Computed values

rev-vdW-DF2 run on reaction Rh(CH2CHCHCH2)(Cp)* → Rh(CH2CHCHCH2)* + (Cp)* on Rh(111) precovered with 5.7 NH per nm², cell cross-section 1.57 nm^2 (remark: this method missed its lab check on clean surfaces' barriers) finished: energy of the transition state relative to the gas-phase reactant = -0.95 eV, energy of the transition state less that on the clean surface, both relative to the gas = 1.88 eV